{"formula": "LuMnGe", "sg": "No. 62", "xc": "DFT (r2SCAN)", "largest site-resolved magnetic moment [Bohr magnetons]": 3.68, "μ_0M_s [T]": 0.00, "magnitude of the spin polarization at the Fermi level [%]": 0.0, "energy gain of the FM state over the most stable alternative spin configuration [meV per magnetic atom]": -72}
{"formula": "K₂CrOF₅", "sg": "No. 63", "xc": "r2SCAN+U", "mass per unit volume [g/cc]": 2.97}
{"formula": "CaB2O4", "sg": "Aea2", "xc": "DFT (r2SCAN)", "magnetic moment [μ_B/atom]": 0.00}
{"formula": "Tl2CdF4", "sg": "C2/m", "xc": "hybrid DFT (HSE06)", "calculated lowest direct bandgap [eV]": 4.41}
{"formula": "W₃Se₂Br₁₂", "sg": "No. 12", "xc": "r2SCAN+rVV10", "mass per unit volume [g/cc]": 5.62, "energy above the convex hull of competing phases [meV atom⁻¹]": 15, "atomization energy per atom [eV per atom]": 3.39}
{"formula": "MnAg₁₀O₂", "sg": "No. 166", "xc": "DFT (r2SCAN)", "atomic volume [Å^3/atom]": 15.7}
{"formula": "Rb₂Zn₃GeSb₄", "sg": "No. 21", "xc": "r2SCAN+rVV10", "magnetic moment [μ_B/atom]": 0.00}
{"formula": "SrCa2BiN", "sg": "Pmma", "xc": "DFT (r2SCAN)", "calculated lowest direct bandgap [eV]": 0.64}
{"formula": "Cs2NbF6", "sg": "C2/m", "xc": "DFT-PBE", "calculated E_g [eV]": 0.29}
{"formula": "CaNi3", "sg": "R-3m", "xc": "DFT (r2SCAN)", "magnetic moment [μ_B/atom]": 0.26}
{"formula": "Co₂AlSi", "sg": "No. 225", "xc": "DFT (r2SCAN)", "atomic volume [Å^3/atom]": 10.8}
{"formula": "Zn2W3O8", "sg": "R3m", "xc": "DFT (r2SCAN)", "compression modulus [GPa]": 161}
{"formula": "La₂Ir₇", "sg": "No. 166", "xc": "DFT (r2SCAN)", "atomic volume [Å^3/atom]": 18.3}
{"formula": "Mg2Ir", "sg": "I4/mmm", "xc": "DFT (r2SCAN)", "atomic volume [Å^3/atom]": 16.5}
{"formula": "BaCrReO₆", "sg": "No. 149", "xc": "r2SCAN+U", "mass per unit volume [g/cc]": 5.94}
{"formula": "cubic diamond (C)", "xc": "DFT (r2SCAN)", "E_f [eV per atom]": 0.11, "observed": "formation enthalpy = 1.895 kJ/mol (diamond, 298 K)"}
{"formula": "Mn₆OF₁₁", "sg": "No. 38", "xc": "r2SCAN+U", "atomic volume [Å^3/atom]": 12.8}
{"formula": "RhTeI", "sg": "R3m", "xc": "hybrid DFT (HSE06)", "calculated E_g [eV]": 0.82}
{"formula": "Ta₃Os₉Si₃B₂", "sg": "No. 189", "xc": "DFT (r2SCAN)", "E_f [eV per atom]": -0.46}
{"formula": "KFeO₂", "sg": "No. 122", "xc": "r2SCAN linear response, mean field", "mean-field Néel temperature T_N from linear-response theory [K]": 1516}
{"formula": "Mn₃NiSi₄", "sg": "No. 146", "case": "spin-unpolarized", "xc": "DFT (r2SCAN)", "mass per unit volume [g/cc]": 6.30, "atomization energy per atom [eV per atom]": 4.41, "electronic DOS g(E_F) [per eV per atom]": 0.806}
{"formula": "Ba(OH)₂", "sg": "No. 186", "xc": "r2SCAN+rVV10", "magnetic moment [μ_B/atom]": 0.00}
{"formula": "Ba₃AsAt₃", "sg": "No. 47", "xc": "DFT (r2SCAN)", "magnetic moment [μ_B/atom]": 0.00}
{"formula": "CuV₂O₄", "sg": "No. 227", "xc": "DFT (r2SCAN)", "magnetic moment [μ_B/atom]": 0.43}
{"formula": "Ba₂SbBSe₅", "sg": "No. 12", "xc": "r2SCAN+rVV10", "calculated E_g [eV]": 1.50}
{"formula": "LiCuBr₄", "sg": "No. 2", "xc": "r2SCAN+rVV10", "calculated E_g [eV]": 0.00}
{"formula": "La₂FeWN₅", "sg": "No. 123", "xc": "DFT (r2SCAN)", "largest site-resolved magnetic moment [Bohr magnetons]": 2.27, "μ_0M_s [T]": 0.00, "energy gain of the FM state over the most stable alternative spin configuration [meV per magnetic atom]": -64}
{"formula": "Mg₅Ni₂O₈", "sg": "No. 71", "xc": "r2SCAN+U", "largest site-resolved magnetic moment [Bohr magnetons]": 1.70, "μ_0M_s [T]": 0.00, "energy gain of the FM state over the most stable alternative spin configuration [meV per magnetic atom]": -4}
{"formula": "Sc₃Cu₄Ge₄", "sg": "No. 71", "xc": "DFT (r2SCAN)", "calculated E_g [eV]": 0.00}
{"formula": "Sc₄Hf₃Os₅", "sg": "No. 123", "xc": "DFT (r2SCAN)", "E_f [eV per atom]": -0.59}
{"formula": "Sr(OH)₂", "sg": "No. 36", "xc": "r2SCAN+rVV10", "atomic volume [Å^3/atom]": 11.7}
{"formula": "BaC₄O₄", "sg": "No. 140", "xc": "PBE0", "E_f [eV per atom]": -1.23}